[LaF(H2O)8]²⁺ = [LaF(OH)(H2O)6]⁺ + H2O + H⁺ (aqueous) was studied in ωB97M-V/SMD//B3LYP-D4 with no outer waters and a literature proton hydration energy (remark: this method missed its lab check; the method's mean absolute error on like measurements is 4.1 log units), where its acid dissociation constant (pKa) at 25 °C equals 12.7 and its standard Gibbs free energy change for the reaction at 25 °C equals 72.4 kJ mol⁻¹.
Within DLPNO-CCSD(T)/CBS//B3LYP-D4 plus ωB97M-V/SMD solvation with no outer waters and a literature proton hydration energy, the aqueous acid–base equilibrium [Sb(C2H4NO2)(OH)2(H2O)] ⇌ H⁺ + [Sb(C2H4NO2)(OH)3]⁻ (ligand, in any protonation state: glycinate) (remark: the same calculation in ωB97M-V/SMD missed its lab check; the method's mean absolute error on like measurements is 4.4 log units) is found to have an acid dissociation constant (pKa) at 25 °C of 9.4.
the formation of [GeF(OH)5]²⁻ and H⁺ from [GeF(OH)4]⁻ and H2O in water was studied in r²SCAN-D4/SMD//B3LYP-D4 with no outer waters and a literature proton hydration energy (remark: the same calculation in ωB97M-V/SMD missed its lab check; the method's mean absolute error on like measurements is 4.0 log units), where its acid dissociation constant (pKa) at 25 °C equals 18.9.
the aqueous equilibrium [Hf(H3SiO4)(OH)3(H2O)2] ⇌ [Hf(H3SiO4)(OH)4(H2O)]⁻ + H⁺ (ligand, in any protonation state: silicate) was studied in PBE0-D3(BJ)/SMD//B3LYP-D4 with 12 explicit outer waters (remark: the same calculation in ωB97M-V/SMD missed its lab check; the method's mean absolute error on like measurements is 2.2 log units), where its acid dissociation constant (pKa) at 25 °C equals 4.4.
H⁺ release from C8H6O4 forming C8H5O4⁻ in aqueous medium (ligand, in any protonation state: phthalate) was studied in LC-ωPBE-D3(BJ)/SMD//B3LYP-D4 with no outer waters and a literature proton hydration energy (remark: the same calculation in ωB97M-V/SMD missed its lab check; the method's mean absolute error on like measurements is 3.8 log units), where its acid dissociation constant (pKa) at 25 °C equals 6.1.
Within LC-ωPBE-D3(BJ)/SMD//B3LYP-D4 with no outer waters and a literature proton hydration energy, the aqueous acid–base equilibrium [CoCl3(H2O)3] ⇌ H⁺ + [CoCl3(OH)(H2O)2]⁻ (remark: the same calculation in ωB97M-V/SMD missed its lab check; the method's mean absolute error on like measurements is 4.1 log units; a closed shell was kept, though an open one is lower) is found to have an acid dissociation constant (pKa) at 25 °C of 8.6.
H⁺ release from C2H4N4 forming C2H3N4⁻ in aqueous medium (ligand, in any protonation state: 3-amino-1,2,4-triazole) was studied in r²SCAN-D4/SMD//B3LYP-D4 with 12 explicit outer waters (remark: the method's mean absolute error on like measurements is 2.0 log units), where its acid dissociation constant (pKa) at 25 °C equals 9.7.
the reaction [Mg(NH3)(H2O)5]²⁺ ⇌ [Mg(NH3)(OH)(H2O)4]⁺ + H⁺ in aqueous solution was studied in r²SCAN-D4/SMD//B3LYP-D4 with 12 explicit outer waters (remark: the same calculation in ωB97M-V/SMD missed its lab check; the method's mean absolute error on like measurements is 2.6 log units), where its acid dissociation constant (pKa) at 25 °C equals 5.8.